DFT results

Within r2SCAN+rVV10, Sb2Te3 (R-3m) (tetradymite structure, in tension along [10-10], other stresses relaxed) (remark: past the first instability in r2SCAN+rVV10) is found to have a length of the most stretched Sb–Te bond at 7.5% tensile strain of 3.095 angstrom, a length of the most stretched Sb–Te bond at 10% tensile strain of 3.138 angstrom, a length of the most stretched Sb–Te bond at 11.2% tensile strain of 3.170 angstrom, a length of the most stretched Sb–Te bond at 12.5% tensile strain of 3.198 angstrom, a length of the most stretched Sb–Te bond at 15% tensile strain of 3.252 angstrom and a length of the most stretched Sb–Te bond at 17.5% tensile strain of 3.304 angstrom.